Calculated properties

| formula | symmetry | case | theory | ΔE_sub [eV] |
|---|---|---|---|---|
| RhV3Ta2 | P6_3/mmc, hexagonal | substitutional hafnium on the tantalum site, 1 in 12 | r²SCAN | -0.11 |